Calculated properties

formula; case; theory; remark; core-level Mo 3d5/2 binding energy (from the Fermi level, calibrated to one measured line) [eV]; core-level Mo 3d5/2 binding-energy shift (relative to the substrate's own line) [eV]
Mo(110) with one threefold-site O atom per two top-layer Mo atoms (2×1 periodicity); "surface Mo atom (bonded to O, H and 10 Mo; 1.2 Å below the adsorbate-free surface's top heavy atom; one of 2 alike) beside reacted SiH2(NHtBu)2 (split into C8H21N2Si (on O) and H (on Mo)), adsorption density 0.55 nm⁻²"; PBEsol ΔSCF on r2SCAN+rVV10 geometries; "its lab check passed, but had no case like this; other products may be lower"; 227.95; 0.05